Simulation summary

Task: estimate the HSE06 hybrid DFT result for ThTa₂O₇ (space group Cmcm, no. 63).
Answer: theoretical bandgap 4.39 eV

Q: What does HSEsol give for Cs₁₆Ag₈Sc₇InBr₄₈ (space group Fm-3m, no. 225)?
A: The theoretical bandgap is 3.19 eV.

Task: estimate the r2SCAN0 result for Ca₃MgO₄ (space group Cmmm, no. 65).
Answer: theoretical bandgap 6.73 eV

Task: estimate the HSE06 hybrid DFT result for SrSnTeO₆ (space group P312, no. 149).
Answer: theoretical bandgap 4.59 eV